Simulation summary

According to hybrid DFT (HSE06), Na8TiSiO8 (P1) (remark: doubtful: it includes the strain energy of another functional's geometry) has an energy of mixing ΔE_mix (reference states: Na4SiO4 and Na4TiO4, both in space group P-1) of 4.323 meV atom⁻¹.